[DFT-r2SCAN] GaAlSe3 in #12 (remark: doubtful: it includes the strain energy of another functional's geometry): formation energy from the elements = -0.77 eV per atom